{"formula": "SrMg₂In₂ intermetallic", "sg": "P4/nmm, #129", "xc": "r²SCAN", "shortest Mg–In bond length [angstrom]": 2.82, "shortest Sr–In bond length [angstrom]": 3.60}